Computed values

## Si0.5Ge0.5(100)-(2×1), with one Cl on each dimer atom, etch step (*Si)2(*SiCl)GeCl + Cl2(g) → (*Si)2GeCl2 + *SiCl2 (Cl2 breaking the Ge-Si dimer bond), at a site where one Ge atom starts bonded to Cl at 2.16, Si at 2.40, Si at 2.41, Si at 2.46 Å, 1.22 nm² cell
transition-state theory on rev-vdW-DF2//r²SCAN+rVV10 results
remark: r2SCAN+rVV10 missed its lab check on barriers; a lower path may exist; one random arrangement of the alloy
log10 of the rate of crossing the barrier in s⁻¹ (from the gas at 1 Torr, per free site, 25 °C): -11.5
log10 of the rate of crossing the barrier in s⁻¹ (from the gas at 1 Torr, per free site, 250 °C): -5.7
log10 of the rate of crossing the barrier in s⁻¹ (from the gas at 1 Torr, per free site, 600 °C): -2.5
log10 of the rate constant of crossing the barrier in s⁻¹ (from the adsorbed state, 25 °C): -4.4
log10 of the rate constant of crossing the barrier in s⁻¹ (from the adsorbed state, 250 °C): 2.3

## amorphous SiO2 with 4.1 Si-CH3 per nm², etch step (*O)2Si(CH3)2 + HCl(g) → (*O)SiCl(CH3)2 + *OH (HCl breaking the Si-O back bond), at the Si that starts bonded to O at 1.64, O at 1.65, C at 1.84 and C at 1.85 Å, whose 1.65 Å bond breaks, 1.45 nm² cell
transition-state theory on r²SCAN+rVV10 results
remark: this method missed its lab check on barriers; may include the release of crowding strain; one patch of a glass that a learned potential made; one site of one small amorphous model
log10 of the rate of crossing the barrier in s⁻¹ (from the gas at 1 Torr, per free site, 25 °C): -17.3
log10 of the rate of crossing the barrier in s⁻¹ (from the gas at 1 Torr, per free site, 250 °C): -8.9
log10 of the rate of crossing the barrier in s⁻¹ (from the gas at 1 Torr, per free site, 600 °C): -4.3
log10 of the rate constant of crossing the barrier in s⁻¹ (from the adsorbed state, 25 °C): -12.9
log10 of the rate constant of crossing the barrier in s⁻¹ (from the adsorbed state, 250 °C): -2.5
log10 of the rate constant of crossing the barrier in s⁻¹ (from the adsorbed state, 600 °C): 3.0

## Si(100)-(2×1) fully terminated by H–Si–Si–NH<sub>2</sub> dimers, all oriented the same way along the row, reaction N-H* + AlMe3 → N-AlMe2* + CH4 (first ligand exchange), cell area 1.18 nm²
transition-state theory on HSE06-D3(BJ)//r²SCAN+rVV10 with a ωB97M-V cluster correction results
remark: r2SCAN+rVV10 missed its lab check on barriers
log10 of the rate of crossing the barrier in s⁻¹ (from the gas at 1 Torr, per free site, 300 °C): 0.3
log10 of the rate of crossing the barrier in s⁻¹ (from the gas at 1 Torr, per free site, 400 °C): 0.1
log10 of the rate constant of crossing the barrier in s⁻¹ (from the adsorbed state, 100 °C): -3.1
log10 of the rate constant of crossing the barrier in s⁻¹ (from the adsorbed state, 200 °C): 0.3
log10 of the rate constant of crossing the barrier in s⁻¹ (from the adsorbed state, 300 °C): 2.5
log10 of the rate constant of crossing the barrier in s⁻¹ (from the adsorbed state, 400 °C): 4.0